First-principles data

| Crystal | Symmetry | Case | Method | d(S–O) for the nearest O atom among the neighbours of S and of its original site [angstrom] | k_stretch(S–O) for the O closest to S among those adjacent to it or to its initial site [eV/Å²] | S–O distance for the 2nd nearest O atom among the neighbors of S and of its initial site [angstrom] | Longitudinal force constant between S and the 2nd nearest of the O atoms neighboring it or its starting site [eV/Å²] | d(S–Al) for the nearest Al atom among the neighbours of S and of its original site [angstrom] | k_stretch(S–Al) for the Al closest to S among those adjacent to it or to its initial site [eV/Å²] |
|---|---|---|---|---|---|---|---|---|---|
| alpha-alumina | R-3c | S at the O position, q = +4, S displaced from the lattice site on relaxation, similar to a vacancy–interstitial complex | DFT-r2SCAN | 1.61 | 22.1 | 1.62 | 20.1 | 2.18 | 12.8 |